Computed values

Calculations on LaLuAl4 (R-3m, No. 166) with r²SCAN+rVV10, quasi-harmonic to first order yield a r2SCAN thermal pressure coefficient at room temperature of 2.66 MPa/K, a thermodynamic Grüneisen parameter at room temperature calculated using r²SCAN with van der Waals interactions of 1.42 and an average linear thermal expansion coefficient at room temperature (dispersion-corrected r2SCAN) of 11.24 ppm/°C.